Compound; Space group; Theory; Formation energy per atom [eV/atom]
Ba6As2NTe; P21/c, #14; r2SCAN+rVV10; -1.20